Simulation summary

r2SCAN+rVV10 predicts that a ferroelectric o-phase (Pca21) Hf₀.₅Zr₀.₅O₂ (001) layer between two grounded Ta-terminated TaN (111) contacts (8 cation planes thick, ordered alloy, rock-salt TaN strained to fit the film, abrupt single-domain model, polarization counted from cubic fluorite, with 1 O removed for each outermost cation at its top interface, polarized toward the top interface, at the interface that the polarization points away from) (remark: not checked against measurements; an electrode reconstructed) has a 2D density of Hf(film)···Ta(electrode) close contacts of 13.9 per nm², a smallest interatomic separation between film-side Hf and electrode-side Ta of 2.94 Å and a mean separation of film Hf and electrode Ta atoms in contact across the interface of 3.52 Å.